r²SCAN predicts that a Fe atom occupying a Mn lattice site in MgMnO2 (space group C2/m, No. 12) (substituted fraction x = 1/8) has a lattice parameter a of 5.218 Å, a b of 3.044 Å, a cell parameter along the c axis of 5.304 Å, a ⟨dNN⟩ (dopant site, 6-fold coordination) of 2.181 Å and an atomic volume change ΔΩ/Ω0 of -0.498 %.